Task: estimate the DFT-r2SCAN result for F_i in Hf3MoC4 (R-3m).
Answer: change in the cell's net magnetic moment due to a single fluorine interstitial 0.00 μ_B